pristine Ru(0001) against a methylated amorphous SiO₂ model of SiOCH bearing 2.8 Si-CH₃ and 1.4 OH groups per nm², initial uptake of bis(ethylcyclopentadienyl)ruthenium after the inhibitor pentanenitrile (100 Pa; a layer with a one-molecule gap in each cell wherever it stays), precursor pressure of 10 Pa; transition-state theory on optB88-vdW//r²SCAN+rVV10 (no better than guessing on published processes) (remark: r2SCAN+rVV10 missed its lab check on sticking probabilities; first steps on ideal surfaces, not a film's selectivity; one patch of a glass that a learned potential made; the slab may have a lower form; this approach missed its lab check on selectivity; uptake on Ru(0001) is rough; uptake on SiOCH may be too high); log10 uptake rate on Ru(0001) minus log10 uptake rate on SiOCH at 350 °C 12.4